Simulation summary

Formula  Case  Method  Remark  Result
a-Si$_3$N$_4$ slab terminated by NH$_2$ (4.3 nm⁻²) and NH (4.3 nm⁻²)  reaction [C5H7O2]* + HfCp(NMe2)3 → NMe2* + [C5H7O2]Hf(C5H5)(NMe2)2 (HfCp(NMe2)3 = (cyclopentadienyl)tris(dimethylamido)hafnium) at a full inhibitor layer of acetylacetone (enol) (bound by Hacac + NH2* → C5H7O2* + NH3; 3.4 per nm²), cell footprint 1.16 nm², gas pressure set to 10 Pa  transition-state theory on optB88-vdW//r2SCAN+rVV10  not checked against measurements; a structure isn't fully relaxed; from a constrained structure, not a true saddle; its edge-sharing tetrahedra may be unusually reactive; one patch of a glass that a learned potential made; other bonds change too; the final products' energy is unknown; the slab has a lower form; with estimated vibrations  log10 of net reaction events per site per second at 150 °C, disregarding competing reactions -57.6; log10 of net reaction events per site per second at 250 °C, disregarding competing reactions -47.4; log10 of net reaction events per site per second at 350 °C, disregarding competing reactions -40.5
bare (111) face of copper  reaction Ru(EtCp)2 → Ru(EtCp)* + EtCp* (Ru(EtCp)2 = bis(ethylcyclopentadienyl)ruthenium) at a full inhibitor layer of pyridine (bound by pyridine → C5H4N* + ½ H2; 4.7 per nm²), cell footprint 1.48 nm², gas pressure set to 10 Pa  transition-state theory on optB88-vdW//r2SCAN+rVV10  not checked against measurements; a surface atom is drawn up, over an unknown barrier; from a constrained structure, not a true saddle; the final products' energy is unknown; with estimated vibrations  log10 of net reaction events per site per second at 150 °C, disregarding competing reactions -38.1; log10 of net reaction events per site per second at 250 °C, disregarding competing reactions -31.0; log10 of net reaction events per site per second at 350 °C, disregarding competing reactions -26.1
amorphous SiO2 with 4.1 OH per nm², carrying the product of O-H* + MoOCl4 → O-MoOCl3* + HCl  reaction MoOCl3* + H2 → MoHCl3(OH)*, 1.45 nm² cell, gas at 10 Pa  transition-state theory on rev-vdW-DF2//r2SCAN+rVV10  not checked against measurements; one patch of a glass that a learned potential made; the product can fall back, so it assumes a further step that takes 1 s; the slab has a lower form; with estimated vibrations  log10 of net reaction events per site per second at 150 °C, disregarding competing reactions -25.2; log10 of net reaction events per site per second at 250 °C, disregarding competing reactions -22.5; log10 of net reaction events per site per second at 350 °C, disregarding competing reactions -20.8; log10 of net reaction events per site per second at 450 °C, disregarding competing reactions -19.5
bare (110) face of tungsten  reaction TaCl5 → TaCl4* + Cl* at a full inhibitor layer of butanethiol (bound by BuSH → C4H9* + S* + ½ H2; 2.7 per nm²), cell footprint 1.48 nm², gas pressure set to 10 Pa  transition-state theory on rev-vdW-DF2//r2SCAN+rVV10  not checked against measurements; from a constrained structure, not a true saddle; other bonds change too; the inhibitors move aside, over an unknown barrier; the product can fall back, so it assumes a further step that takes 1 s; the top may be a constrained point on the way into the layer; with estimated vibrations  log10 of net reaction events per site per second at 250 °C, disregarding competing reactions -4.6; log10 of net reaction events per site per second at 400 °C, disregarding competing reactions -6.8; log10 of net reaction events per site per second at 550 °C, disregarding competing reactions -8.1
hydroxylated monoclinic HfO2(-111), with 2.3 terminal OH and 2.3 bridging OH per nm²  reaction Hf(NMe2)4 → HfC6H18N3* + C2H6N(H)* (in which the surface's O-H bond parts, with what it took from the surface in brackets; Hf(NMe2)4 = tetrakis(dimethylamido)hafnium), 1.31 nm² cell, gas at 10 Pa  transition-state theory on r2SCAN+rVV10  this method missed its lab check on sticking probabilities; with estimated vibrations  log10 of net reaction events per site per second at 150 °C, disregarding competing reactions -0.8; log10 of net reaction events per site per second at 250 °C, disregarding competing reactions 1.8; log10 of net reaction events per site per second at 350 °C, disregarding competing reactions 3.4; log10 of net reaction events per site per second at 450 °C, disregarding competing reactions 3.7
clean TiN (100) facet  reaction [C5H9O2]* + MoO2Cl2 → Cl* + [C5H9O2]MoO2Cl* at a full inhibitor layer of pivalic acid (bound by tBuCOOH → C5H9O2* + ½ H2; 3.9 per nm²), less one molecule per cell,, cell footprint 1.78 nm², gas pressure set to 10 Pa  transition-state theory on rev-vdW-DF2//r2SCAN+rVV10  not checked against measurements; a higher saddle may lie on the way; an unconfirmed saddle; other bonds change too; the adsorbed precursor is ionized, so this holds only at about one per cell; the product can fall back, so it assumes a further step that takes 1 s; with estimated vibrations  log10 of net reaction events per site per second at 250 °C, disregarding competing reactions -27.5; log10 of net reaction events per site per second at 400 °C, disregarding competing reactions -24.8; log10 of net reaction events per site per second at 550 °C, disregarding competing reactions -23.0
amorphous Al$_2$O$_3$ surface with an OH density of 7.2 nm⁻²  reaction O-H* + WCl5 → O-WCl4* + HCl at a full inhibitor layer of acetylacetone (enol) (bound by Hacac + OH* → C5H7O2* + H2O; 3.6 per nm²), less one molecule per cell,, cell footprint 1.11 nm², gas pressure set to 10 Pa  transition-state theory on HSE06-D3(BJ)//r2SCAN+rVV10  not checked against measurements; a product has no bond to the surface, and might desorb; a surface atom is drawn up, over an unknown barrier; from a constrained structure, not a true saddle; one patch of a glass that a learned potential made; the slab has a lower form; the top may be a constrained point on the way into the layer; with estimated vibrations  log10 of net reaction events per site per second at 250 °C, disregarding competing reactions 3.7; log10 of net reaction events per site per second at 400 °C, disregarding competing reactions 2.7; log10 of net reaction events per site per second at 550 °C, disregarding competing reactions 2.1
bare (0001) face of ruthenium  reaction [C4H9S]* + HfCpCl3 → Cl* + [C4H9S]Hf(C5H5)Cl2 (HfCpCl3 = trichloro(cyclopentadienyl)hafnium) at a full inhibitor layer of butanethiol (bound by BuSH → C4H9S* + ½ H2; 5.7 per nm²), less one molecule per cell,, cell footprint 1.57 nm², gas pressure set to 10 Pa  transition-state theory on optB88-vdW//r2SCAN+rVV10  not checked against measurements; from a constrained structure, not a true saddle; with estimated vibrations  log10 of net reaction events per site per second at 150 °C, disregarding competing reactions -12.6; log10 of net reaction events per site per second at 250 °C, disregarding competing reactions -10.6; log10 of net reaction events per site per second at 350 °C, disregarding competing reactions -9.2
bare (110) face of molybdenum  reaction [C5H14NSi]* + Ru(EtCp)2 → EtCp* + [C5H14NSi]Ru(EtCp)* (Ru(EtCp)2 = bis(ethylcyclopentadienyl)ruthenium) at a full inhibitor layer of (dimethylamino)trimethylsilane (bound by SiMe3(NMe2) → SiC5H14N* + ½ H2; 2.0 per nm²), cell footprint 1.54 nm², gas pressure set to 10 Pa  transition-state theory on optB88-vdW//r2SCAN+rVV10  not checked against measurements; from a constrained structure, not a true saddle; the final products' energy is unknown; with estimated vibrations  log10 of net reaction events per site per second at 150 °C, disregarding competing reactions -43.0; log10 of net reaction events per site per second at 250 °C, disregarding competing reactions -35.1; log10 of net reaction events per site per second at 350 °C, disregarding competing reactions -29.7
amorphous TiO2 with 4.1 OH per nm²  reaction Ru(chd)(CO)3 → Ru(chd)(CO)2* + CO (Ru(chd)(CO)3 = tricarbonyl(1,3-cyclohexadiene)ruthenium), 1.46 nm² cell, gas at 10 Pa  transition-state theory on rev-vdW-DF2//r2SCAN+rVV10  this method missed its lab check on sticking probabilities; a lower path may exist; one patch of a glass that a learned potential made  log10 of net reaction events per site per second at 150 °C, disregarding competing reactions -12.7; log10 of net reaction events per site per second at 250 °C, disregarding competing reactions -10.5; log10 of net reaction events per site per second at 350 °C, disregarding competing reactions -8.9; log10 of net reaction events per site per second at 450 °C, disregarding competing reactions -7.8